Calculations on an O vacancy near the interface of HfO2/SiO2 on Si(001) (model 2) (0.5 Å into the amorphous SiO2 from interface 1, the upper (001) face of Si against SiO2, total charge 0, reaction: Si-Si + H2O → Si-OH + H-Si) with RPBE (remark: one path at one site in one model; the bonds that change differ from those named; not checked against measurements) yield a formation energy of the initial state from the neutral site and gas-phase H2O of 0.02 eV, a transition-state energy, ETS, with the bare neutral site and H2O in the gas phase as the energy zero of 2.55 eV and a relative energy of the final state (zero: separated neutral site and H2O gas molecule) of 0.56 eV.